First-principles data

1. Si substituting for Ti at the Σ3 (112)[1-10] symmetric tilt grain boundary in rock-salt TiN, lowest-energy site, one solute atom per 0.88 nm²: DFT (r2SCAN) distance from the Si solute to the nearest N atom 1.82 Å, distance from the Si solute to the nearest Ti atom 2.44 Å, Q_Bader(Si solute) 1.96 e, site volume of the Si solute from Voronoi tessellation 9.6 Å³